Simulation summary

With LDA, we obtain for a Ti₂ZrN₃(0 0 1) slab [Immm, orthorhombic] (18.6 Å film) a density of states within about 0.2 eV of the Fermi level of 0.441 states/eV per atom.
With GGA-PBE, we obtain for the (10-10) surface of Nb2CN [R-3m] (5.4 Å film) a density of states within about 0.2 eV of the Fermi level of 0.448 states/eV per atom.
Calculations on a Ni₂Fe(1 1 0) slab [I4/mmm, tetragonal] (3.6 Å film) with AM05 yield a density of states within about 0.2 eV of the Fermi level of 1.230 states/eV per atom and a largest spin moment on one atom of 2.995 μB.
With GGA-PBE, we obtain for a vacancy-ordered double perovskite MoCs₂Cl₆(1 1 1) slab (12.2 Å film) a density of states within about 0.2 eV of the Fermi level of 0.788 states/eV per atom, a spin polarisation near the Fermi level of 100 % and a largest spin moment on one atom of 1.331 μB.
Calculations on a ZrHfCN(112̄0) slab [R3m, rhombohedral] (4.9 Å film) with vdW-DF yield a density of states within about 0.2 eV of the Fermi level of 0.406 states/eV per atom.
Calculations on AgAu₂ [P3̄m1, trigonal] with GGA-PBEsol yield a density of states within about 0.2 eV of the Fermi level of 0.272 states/eV per atom and a mean Fermi velocity of 12.80 10⁵ m/s.
With GGA-PBE, we obtain for osbornite (TiN) a density of states within about 0.2 eV of the Fermi level of 0.408 states/eV per atom and a mean Fermi velocity of 7.228 10⁵ m/s.
With GGA-PBE, we obtain for an AlIn₆(1 0 0) slab [C2/m, monoclinic] (5.8 Å film) a density of states within about 0.2 eV of the Fermi level of 0.527 states/eV per atom.
Calculations on PtAsBr [P3m1] with GGA-PBEsol (remark: doubtful) yield a density of states within about 0.2 eV of the Fermi level of 0.114 states/eV per atom.
Calculations on Sr₂Ag₂AsPb [P6̄m2, hexagonal] with PBE+D3(BJ) yield a density of states within about 0.2 eV of the Fermi level of 0.452 states/eV per atom.
Calculations on a δ′-Ti₂N(0 0 1) slab (11.0 Å film) with GGA-PBE yield a density of states within about 0.2 eV of the Fermi level of 0.607 states/eV per atom.
With r2SCAN+rVV10, we obtain for ordered Hf₀.₇₅Zr₀.₂₅N [Imm2, orthorhombic] a density of states within about 0.2 eV of the Fermi level of 0.236 states/eV per atom.